DFT results

Q: What does r²SCAN-L give for Ti6Fe7 (R-3m) (remark: doubtful)?
A: The density of electronic states g(E) within roughly 0.4 eV on either side of the Fermi level is 0.943 states/eV per atom, the spin polarization P close to the Fermi level is -1.50 % and the maximum site-projected spin moment is 1.596 μB.

Task: estimate the PBEsol result for Sr3Ga3Ge2NbO14 (P321).
Answer: electron effective mass 0.58 m₀

Task: estimate the RPA@r²SCAN result for AuV (P4/mmm) (remark: not the ground state; doubtful).
Answer: formation energy from the elements 0.0 eV atom⁻¹

Task: estimate the r2SCAN result for Au4Mo (I4/m).
Answer: calculated band gap 0.0 eV